First-principles data

crystal; case; method; remark; (0/-1) charge transition level above the VBM of 4H-SiC [eV]
V_Si-H complex near the interface of SiO2 on polar 4H-SiC faces; depth 0.7 Å in the 4H-SiC, SiO2 on Si-face (0001), interface 1; HISS; "one site in one model; includes a wider rearrangement of the stack; a broken-symmetry spin state; the same calculation in HSE06 missed its lab check"; 2.08